CCSD(T)//ωB97X-D3(BJ) predicts that the gas-phase dissociation BH2(NEt2) → BH2 + NEt2 (remark: not checked against measurements) has a bond strength (BDE, 0 K) of 5.62 eV. r2SCAN gives the O atom (of those within 4 Å) whose 1s level changes most at an O vacancy (charge +2) in amorphous 2:1:2 indium-gallium-zinc oxide (remark: such values missed their lab check; a learned potential made the glass; some sites include a lasting rearrangement of the glass) an average magnitude of C_Q = e²qQ/h for ¹⁷O across 16 sites of 3.95 MHz, a ¹⁷O C_Q magnitude (min of 16 sites) of 1.62 MHz, a max abs(C_Q) of ¹⁷O over 16 sites of 6.18 MHz and a 1σ dispersion in the magnitude of C_Q (e²qQ/h) for ¹⁷O over 16 sites of 1.42 MHz. transition-state theory on r2SCAN+rVV10 gives MoO2Cl2 adsorbed on a full inhibitor layer of butyltrihydroxysilane (bound by Si(nBu)(OH)3 + OH* → SiC4H11O3* + H2O; 3.6 per nm²) on amorphous Al2O3 with 7.2 OH/nm² (1.11 nm² supercell, gas pressure 10 Pa) (remark: not checked against measurements; one patch of a glass that a learned potential made; the slab has a lower form; with estimated vibrations) a log10(θ) at adsorption-desorption equilibrium for the intact molecule, 400 °C, reactions ignored of -6.9. PBE0-D3(BJ)//ωB97X-D3(BJ) predicts that dissociative ionization of gaseous SbCl2(SH) to SbCl2⁺ + SH + 2e⁻ by electron impact (remark: not checked against measurements) has a thermodynamic threshold (T = 0 K) of 10.92 eV.